Simulation summary

r²SCAN gives the (110) surface plane of Co-Al compound Co2Al9 [P2_1/c] (spin polarisation off) a specific surface energy of 1.50 J/m^2.